According to r²SCAN with spin–orbit coupling, Cd4BeTe5 (I-4) has a undoped conductivity over relaxation time (900 K) of 0.00087 ×10¹⁸ per Ω m s.
At the r²SCAN with spin–orbit coupling level, Ca5P3F (P63/mcm, no. 193) shows a undoped conductivity over relaxation time (a, 600 K) of 0.00032 ×10¹⁸ per Ω m s, a undoped conductivity over relaxation time (a, 900 K) of 0.014 ×10¹⁸ per Ω m s, a undoped conductivity over relaxation time (c, 600 K) of 0.00086 ×10¹⁸ per Ω m s and a undoped conductivity over relaxation time (c, 900 K) of 0.037 ×10¹⁸ per Ω m s.